At the DFT-r2SCAN level, (111) cleavage with Hf replacing Ir atoms at the fracture plane in Ir (Fm-3m) (Γ_Hf = 3.91 nm⁻² (1 per 4 primitive 2D cells), cell charge q = 0, cleaved between atomic planes spaced by 2.22 Å) (remark: this method missed its lab check) shows a change in relaxed work of separation per Hf atom (bulk-to-surface segregation energy, negative if embrittling) of -0.07 eV and a relative shift of the relaxed separation work from the pure-crystal value of -0.8 %.